Simulation summary

compound  space group  theory  mean atomic volume [Å3/atom]
ordered In$_{0.25}$Ga$_{0.25}$Al$_{0.5}$P  P3m1  DFT-PBEsol  21.5
indium gallium phosphide (In$_{2}$GaP$_{3}$)  P3m1  PET-OMat-S (machine-learned potential)  24.6